Computed values

formula  symmetry  method  result
FeCoPt  P6<sub>3</sub>/mmc  r²SCAN  bulk resistivity times mean free path along the axis where the product is largest 18.0 ×10⁻¹⁶ Ω m²; transport spin polarization P<sub>t</sub> 68 %
Sc<sub>8</sub>RuCu<sub>2</sub>  C2/m  r²SCAN  bulk resistivity times mean free path along the axis where the product is largest 82.3 ×10⁻¹⁶ Ω m²
Ti<sub>6</sub>CrRh<sub>5</sub>  Cmmm  r²SCAN  bulk resistivity times mean free path along the axis where the product is largest 14.4 ×10⁻¹⁶ Ω m²
Zr<sub>2</sub>BS MAX phase  -  r²SCAN  bulk resistivity times mean free path along the axis where the product is largest 93.7 ×10⁻¹⁶ Ω m²